Na2MgCl4 (Pbam), ion: Na, by: vacancy, directions: 1 | a learned potential (on structures that it relaxed and DFT didn't) | E_m(V_Na) along the lowest-barrier path (MLIP) 0.19 eV
YBeC (P-6m2) | DFT (r2SCAN) | average volume per atom 12 Å³/atom
NiMnAc2O6 (R-3), transition: Curie | DFT (r2SCAN) | fraction of the local moment magnitude retained in the spin-disordered state 97 % | pressure of the spin-disordered paramagnetic state relative to the magnetically ordered state 0.0 GPa
Rb2U3O10 (I4/mmm) | r²SCAN+U | calculated smallest valence-to-conduction band separation at the same k-point 1.30 eV
Ra2AcNbO6 (C2/m) | DFT (PBEsol) | magnetic moment per atom 0.0 μB per atom
LiMg2Ga (Fm-3m) | DFT (PBE) | density ρ 2.79 g/cm³ | ΔE vs. competing phases -2 meV per atom | E_coh 1.99 eV/atom | electronic density of states at the Fermi level N(E_F) 0.28 per eV per atom
SrCO3 (P41212) | DFT (r2SCAN) | E_form -2.4 eV/atom [lab value: SrCO3 (Pnma): formation enthalpy = -1220.1 kJ/mol (298 K)]
HgZn4S5 (I-4) | hybrid DFT (HSE06) | calculated smallest valence-to-conduction band separation at the same k-point 2.62 eV
RbYbF3 (Pm-3m) | r²SCAN+rVV10 | average volume per atom 18 Å³/atom
Li2TlBr2Cl (P-4m2) | DFT (r2SCAN) | magnetic moment per atom 0.0 μB per atom
CsFeI4 (I41/a) | r²SCAN+U+rVV10 | density ρ 4.11 g/cm³ | ΔE vs. competing phases 73 meV per atom
MgVO2 (R-3m) | hybrid DFT (HSE06) | calculated energy band gap 3.3 eV
NiPdF6 (R-3) | r²SCAN+U | average volume per atom 12 Å³/atom
LiAuCr2O4 (P-3m1) | r²SCAN+U | FM stabilisation energy with both spin configurations on a common structure -24.6 meV per magnetic atom | change in E_AFM − E_FM per 1% volume expansion 3.14 meV per magnetic atom | relative volume excess of the ferromagnetic state over the antiparallel spin state 0.76 % | FM/AFM ratio of local magnetic moment magnitudes 1.02 | relative decrease in the AFM stabilization energy for a 1% volume expansion 12.8 % | energy difference E_FM − E_AFM at the same geometry 25 meV per magnetic atom
CsLu2F7 (R-3m) | DFT (r2SCAN) | average volume per atom 16 Å³/atom
TlAuCl4 (C2/c) | HSE06, on r²SCAN+rVV10's cells | HSE06 gap pressure coefficient ∂E_g/∂p -202.5 meV per GPa